DFT results

Within PBEsol+U, Sr₂UCoO₆ [Fm3̄m] is found to have a largest spin moment on one atom of 2.365 μB.
Within r²SCAN+rVV10, the (11-20) surface of La2CoMnO6 [R-3] (10.9 Å film) is found to have a largest spin moment on one atom of 2.751 μB.
CuRhF₆ [R3̄] was studied in r2SCAN, where its largest spin moment on one atom equals 0.934 μB.
Within PBE0, a substitutional molybdenum impurity at the silicon site in Ba₃SiO₅ [I4/mcm] (1 out of 4) (remark: doubtful: differences from other cells or methods may come from unequal k-meshes, smearings or other settings) is found to have a largest spin moment on one atom of 1.002 μB.
The (11-20) surface of CoOsF6 [R-3] (7.8 Å film) was studied in r²SCAN+rVV10, where its largest spin moment on one atom equals 2.719 μB.
Within HSE06, a (100)-oriented Sr₂MgRhO₆ surface [I4/m] (5.5 Å slab) (remark: not the ground state) is found to have a largest spin moment on one atom of 1.018 μB.
Rb2MnHgCl6 [Fm-3m] was studied in r²SCAN+rVV10 (remark: not the ground state), where its largest spin moment on one atom equals 4.484 μB.
Within TM, CsNpCuS₃ [Cmcm] is found to have a largest spin moment on one atom of 3.141 μB.
Re substituting for Si in orthorhombic BeSiN2 [Pna21] (1 in 8) was studied in HSE06 (remark: doubtful: two programs disagree under PBEsol), where its largest spin moment on one atom equals 0.500 μB.
A slab model of the (001) surface of Ti₄CSb₂ (~14 Å thick, indexed on the ordered crystal's axes, outermost Ti replaced by V) was studied in PBEsol (remark: doubtful), where its largest spin moment on one atom equals 1.331 μB.
Within HSE06, the (10-10) surface of Mg2MnPd3 [P-3m1] (7.6 Å film) (remark: not the ground state; doubtful: the result may have an error that comes from the set-up or the analysis) is found to have a largest spin moment on one atom of 4.526 μB.
Within PBEsol, a (100)-oriented Cs₂NiCl₅ surface [I4mm] (10.8 Å slab) is found to have a largest spin moment on one atom of 0.661 μB.